First-principles data

Q: What does HSE06 give for aluminum incorporated on the germanium sublattice (Al_Ge) in Hf3GeCN [P-3m1] (1 out of 6) (remark: doubtful: it includes the strain energy of another functional's geometry)?
A: The substitution energy E_sub is 0.09 eV.